formula & symmetry & system & functional & remark & result \\
\hline
CaInCl3 & No. 160 & - & HSE06 & - & calculated electronic band gap 4.74 eV \\
Zn2CdO3 & No. 36 & - & HSE06 & without LO-TO splitting & top zone-centre optical mode 538 cm^-1 \\
Na2BaNb2O7 & I4/mmm & - & r2SCAN & - & enthalpy of formation -2.87 eV atom⁻¹ \\
CaIn2Sb & No. 123 & at 1.5 GPa & PET-OMat-S (machine-learned potential) & - & V/N 26.6 Å^3/atom \\